{"compound": "cubic Mo4GaS8", "space_group": "F-43m, cubic", "system": "Mn substituting for Mo (Mn_Mo), 1 in 8", "method": "GGA-PBE", "unit-cell parameter a [Å]": 9.762, "mean dopant–neighbour distance over the 9 closest atoms [Å]": 2.517, "volume change per atom [%]": -1.572}
{"compound": "rhombohedral ordered Mg0.5Cd0.5Te", "space_group": "R3m, rhombohedral", "system": "under +0.75% of biaxial strain in the (0001) plane ({111} on the underlying cubic axes)", "method": "GGA-PBEsol", "unit-cell parameter a [Å]": 4.613, "c-axis length [Å]": 22.21}
{"compound": "trigonal ordered GaSe0.25S0.75", "space_group": "P3m1, trigonal", "system": "C substituting for Ga (C_Ga) (site 2 of 4), 1 in 16", "method": "PBE+D3(BJ)", "unit-cell parameter a [Å]": 3.633, "c-axis length [Å]": 15.38, "mean dopant–neighbour distance over the 4 closest atoms [Å]": 1.977, "volume change per atom [%]": -2.432}
{"compound": "hexagonal MgFeB4", "space_group": "P6/mmm, hexagonal", "system": "Mn substituting for Mg (Mn_Mg), 1 in 4", "method": "GGA-PBE", "unit-cell parameter a [Å]": 2.994, "c-axis length [Å]": 6.460, "mean dopant–neighbour distance over the 12 closest atoms [Å]": 2.418, "volume change per atom [%]": -2.879}